Computed values

compound	space group	system	theory	remark	anisotropic component (A∥ − A<sub>iso</sub>)/2 of the ⁹¹Zr hyperfine tensor [MHz]
monoclinic ZrO<sub>2</sub>	P2<sub>1</sub>/c	defect pair of a niobium substitutional on zirconium and a missing oxygen atom, charge -2, spin 1/2, on the O site with 4 Zr at a mean 2.21 Å, about C1 symmetry, nucleus: Zr with 6 O at 2.02 to 2.35 Å, 3.13 Å from the atom with the most spin	HSE	hardly checked against measurements for such a metal; the isotropic part lacks core polarization	-1.02
HfZrO4	Pc	Si on Hf's site next to Sr on Hf's site, polar orthorhombic phase, Hf and Zr in alternate (001) planes, charge -1, spin 1/2, about C1 symmetry, nucleus: Zr with 7 O at 2.05 to 2.27 Å, 2.27 Å from the atom with the most spin	HSE	this charge is never the stable one; the isotropic part lacks core polarization	0.44
zircon (ZrSiO<sub>4</sub>)	-	fluorine substitutional on oxygen, charge 0, spin 1/2, about Cs symmetry, nucleus: Zr with 7 O at 2.12 to 2.34 Å, with the most spin	DD-PBE0 on HSE06 geometries	hardly checked against measurements for such a metal; this charge is never the stable one; the orbital term is left out, and may be large; the isotropic part lacks core polarization	23.1
wurtzite AlN	P6<sub>3</sub>mc	defect pair of a magnesium substitutional on aluminum and a zirconium substitutional on aluminum, charge +1, spin 1/2, about Cs symmetry, nucleus: Zr with 5 N at 2.03 to 2.91 Å, part of the defect, 5.03 Å from the atom with the most spin	PBEsol on HSE06 geometries	rough, as it's sensitive to the k-mesh; the isotropic part lacks core polarization	-0.86